Computed values

## phase Pi Al₃Si₂O₇(OH)₃
r2SCAN meta-GGA results
pressure derivative of the band gap: 48.3 meV/GPa
calculated slope of E_g versus the natural logarithm of volume: -6.54 eV
calculated a_V (lowest direct gap): -8.01 eV
bulk modulus: 135 GPa

## monoclinic MnH₂P₃O₁₀·2H₂O [P2/c]
r2SCAN+U+rVV10 results
pressure derivative of the band gap: -40.9 meV/GPa
calculated slope of E_g versus the natural logarithm of volume: 1.23 eV
d(log moment)/d(log volume): 0.03
bulk modulus: 30.0 GPa

## FeV3O8 [Cm]
r2SCAN+U results
pressure derivative of the band gap: -16.5 meV/GPa
calculated slope of E_g versus the natural logarithm of volume: 2.54 eV
calculated a_V (lowest direct gap): 2.74 eV
d(log moment)/d(log volume): 0.13
bulk modulus: 154 GPa

## cubic Rb₂LiDyBr₆ [Fm-3m]
r2SCAN+rVV10 results
remark: 4f levels left out
pressure derivative of the band gap: -39.7 meV/GPa
calculated slope of E_g versus the natural logarithm of volume: 0.91 eV
calculated a_V (lowest direct gap): 0.91 eV
bulk modulus: 22.8 GPa

## SrAgZnF6 [C2/c]
r2SCAN meta-GGA results
pressure derivative of the band gap: -26.5 meV/GPa
calculated slope of E_g versus the natural logarithm of volume: 1.61 eV
calculated a_V (lowest direct gap): 1.59 eV
d(log moment)/d(log volume): 0.06
bulk modulus: 60.8 GPa

## rhombohedral BaAl₂O(BO₃)₂ [R32]
r2SCAN meta-GGA results
pressure derivative of the band gap: 35.9 meV/GPa
calculated slope of E_g versus the natural logarithm of volume: -3.48 eV
bulk modulus: 96.8 GPa

## monoclinic CuAsO₄ [C2/m]
r2SCAN+rVV10 results
pressure derivative of the band gap: -15.6 meV/GPa
calculated slope of E_g versus the natural logarithm of volume: 0.76 eV
calculated a_V (lowest direct gap): 0.80 eV
bulk modulus: 48.4 GPa

## trigonal SrV₂O₆ [P-31m]
r2SCAN meta-GGA results
pressure derivative of the band gap: -3.4 meV/GPa
calculated slope of E_g versus the natural logarithm of volume: 0.34 eV
calculated a_V (lowest direct gap): -0.01 eV
bulk modulus: 99.1 GPa